First-principles data

According to transition-state theory on r²SCAN+rVV10, a single Mo adatom on a pseudomorphic Ta monolayer on Mo(110) (remark: not checked against measurements; the added element's arrangement is assumed) has a jump rate per path along the easiest diffusion direction at 25 °C of 51000 s⁻¹, a jump rate per path along the easiest diffusion direction at 100 °C of 1.8e+06 s⁻¹, a jump rate per path along the easiest diffusion direction at 250 °C of 1e+08 s⁻¹ and a jump rate per path along the easiest diffusion direction at 400 °C of 9.4e+08 s⁻¹.
According to CCSD(T)//PBE0-D3(BJ), the gas-phase reaction GeCl4(CO) → GeCl4 + CO (remark: not checked against measurements; a ligand is only loosely held) has a bond dissociation enthalpy at 298 K of 1.5 kJ mol⁻¹.